Simulation summary

a neutral Ca atom interacting with a neutral Kr atom in vacuum (most stable electronic state found, E = 0 for the dissociated atoms) was studied in scalar-relativistic ωB97M-V (remark: not checked against measurements), where its E_int at R = 0.25 Å equals 7862.5 eV, its E_int at R = 0.3 Å equals 5139.3 eV, its E_int at R = 0.35 Å equals 3564.9 eV, its E_int at R = 0.4 Å equals 2552.7 eV, its E_int at R = 0.45 Å equals 1802.8 eV and its E_int at R = 0.5 Å equals 1307.0 eV. A Si-site vacancy in hafnium silicate (HfSiO4) (I41/amd) (charge 0, spin 1, about C1 symmetry, nucleus: O with 1 Si at 1.64 Å and 2 Hf at 2.14 to 2.24 Å, 2.67 Å from the atom with the most spin) was studied in PBEsol on HSE06 geometries (remark: a lower, rearranged state exists; the state is in doubt), where its isotropic hyperfine parameter a for ¹⁷O equals -2.60 MHz, its ¹⁷O dipolar hyperfine coupling T (A∥ = a_iso + 2T) equals -2.23 MHz, its eQV_zz/h at the ¹⁷O nucleus equals -2.18 MHz and its site spin magnetisation (Voronoi-cell integration) equals 0.024 electrons.